First-principles data

Al2InBN4 [#111], at 2.5 GPa; PBEsol; lowest zone-center optical phonon frequency (negative if imaginary) 206.6 1/cm; orientation-averaged phonon thermal conductivity at 300 K 53.68 W/m-K; lattice thermal conductivity perpendicular to the c axis at 300 K 56.53 W/m-K; c-axis phonon thermal conductivity κph at T = 300 K 47.98 W/m-K; mean κ_lat of the monoisotopic crystal at T = 300 K 54.20 W/m-K
β-ZrSi [#63]; PBEsol; lowest zone-center optical phonon frequency (negative if imaginary) 163.0 1/cm
InNiAu2 [#139]; PET-OMat-S (machine-learned potential); lowest zone-center optical phonon frequency (negative if imaginary) 57.04 1/cm
LaAuO2 [#166]; optPBE-vdW; lowest zone-center optical phonon frequency (negative if imaginary) 79.80 1/cm
Ga5PAs3Sb [#44]; GFN1-xTB (tight binding); lowest zone-center optical phonon frequency (negative if imaginary) 32.06 1/cm
Cu2RhTi [#129]; PBEsol; lowest zone-center optical phonon frequency (negative if imaginary) 80.43 1/cm
Hf3Ge3N8 [#166], +3% biaxial strain in the (11-20) plane; PBEsol; lowest zone-center optical phonon frequency (negative if imaginary) 19.87 1/cm; average high-frequency dielectric constant 9.058; long-wavelength index of refraction (isotropic average) 3.010
Al4Sc3YGe4 [#8]; PBEsol; lowest zone-center optical phonon frequency (negative if imaginary) 106.4 1/cm